Calculated properties

When Mg₅Mo₆O₁₅ (I4̄m2, tetragonal) is calculated with r2SCAN (remark: the magnetic order is undecided), the magnetization M is 0.1 μB per atom.
When Zr₁₁N₁₂ (P3̄m1, trigonal) is calculated with PBEsol, the magnetization M is 0.0 μB per atom.
When Bi₄Ti₉O₁₈ (P1̄, triclinic) is calculated with r2SCAN, the magnetization M is 0.0 μB per atom.
When MoB₂O₆ (P2₁, monoclinic) is calculated with r2SCAN+rVV10, the magnetization M is 0.0 μB per atom.
We ran r2SCAN on Ag₃Nb₄O₁₂ (Im3̄, cubic) (remark: the magnetic order is undecided) and found that its magnetization M is 0.1 μB per atom.
When AgNb3Se6 (Cmc21) is calculated with r2SCAN (remark: the magnetic order is undecided), the magnetization M is 0.0 μB per atom.
We ran r2SCAN+rVV10 on Chevrel-phase MgMo₃Se₄ (P1̄, triclinic) and found that its magnetization M is 0.0 μB per atom.
When Rh₂Ir₇HgSn₈Bi₂ (R3̄m, rhombohedral) is calculated with r2SCAN, the magnetization M is 0.0 μB per atom.